Calculated properties

Cr$_2$LiNa$_3$O$_8$ [Amm2]; PBE+U (remark: doubtful: it includes the strain energy of another functional's geometry); ΔE$_{mix}$ vs. Cmcm Na$_2$CrO$_4$ and Cmcm Li$_2$CrO$_4$: 10.43 meV/atom